Simulation summary

W72Si18C10 (amorphous), rapidly cooled from the liquid state | DFT (PBEsol) (remark: a learned potential made the glass) | shortest distance from C to the nearest C 2.67 Å | shortest distance from C to the nearest Si 2.03 Å | shortest distance from C to the nearest W 2.00 Å | shortest distance from Si to the nearest Si 2.37 Å | shortest distance from Si to the nearest W 2.36 Å | shortest distance from W to the nearest W 2.47 Å
W54Si36C10 (amorphous), rapidly cooled from the liquid state | DFT (PBEsol) (remark: a learned potential made the glass) | shortest distance from C to the nearest C 2.74 Å | shortest distance from C to the nearest Si 1.88 Å | shortest distance from C to the nearest W 1.96 Å | shortest distance from Si to the nearest Si 2.33 Å | shortest distance from Si to the nearest W 2.38 Å | shortest distance from W to the nearest W 2.52 Å